DFT results

Calculations on the Vac_N–Mn_Ga pair in wurtzite GaN (charge +1, spin 2, about Cs symmetry, nucleus: Ga with 4 N at 1.94 to 1.98 Å, 3.25 Å from the atom with the most spin) with r2SCAN on HSE06 geometries (remark: the isotropic part lacks core polarization; in a test radical the isotropic part was over 25% off the all-electron value) yield a ⁶⁹Ga isotropic hyperfine coupling of 23.1 MHz and a Ga-69 dipolar hyperfine constant A_dip (A∥ = A_iso + 2A_dip) of 1.01 MHz.